Calculated properties

PET-OMAD-S+D3(BJ) (machine-learned potential) gives ordered In0.5Ga0.125Al0.375Sb (Cm) an energy of formation of -0.01 eV per atom.

PET-OMAD-S (machine-learned potential) predicts that Ca4Mg (I4/m) has an energy of formation of -0.02 eV per atom.

PET-OMat-S (machine-learned potential) predicts that Sr4BiBr5 (C2/m) has an energy of formation of -1.93 eV per atom.

DFT (r2SCAN) gives AlGaSe3 (Cc) an energy of formation of -0.84 eV per atom.

BLYP gives PdAg3 (Pmmn) an energy of formation of -0.06 eV per atom.

DFT (r2SCAN) predicts that Cs3AuO (P63/mmc) has an energy of formation of -0.86 eV per atom.

r2SCAN+D3(BJ)-ATM gives Ba3Pd2Ag7 (R-3m) an energy of formation of -0.23 eV per atom.

DFT (r2SCAN) gives Pd3Se (Cmcm) an energy of formation of -0.20 eV per atom.

hybrid DFT (HSE06) gives CdHg2Zn2Te5 (C2) an energy of formation of -0.47 eV per atom.

DFT (r2SCAN) gives Ba2Sc2O2Te3 (C2/m) an energy of formation of -2.45 eV per atom.

OFR2 predicts that Zr4N5 (I4/m) (remark: doubtful: it includes the strain energy of another functional's geometry) has an energy of formation of -1.82 eV per atom.

rev-vdW-DF2 gives a sheet of ZrSe3 (P21/m) (1 layer) an energy of formation of -1.04 eV per atom.

DFT (r2SCAN) predicts that SrAgO2 (C2/m) has an energy of formation of -1.69 eV per atom.

optPBE-vdW gives TaSnSSe3 (Pm) an energy of formation of -0.63 eV per atom.

DFT (r2SCAN) gives ZnCd3Ge2Pb2As8 (C2) an energy of formation of -0.10 eV per atom.

SCAN+rVV10 gives ordered Li2RhAl0.75Ga0.25 (P-43m) an energy of formation of -0.56 eV per atom.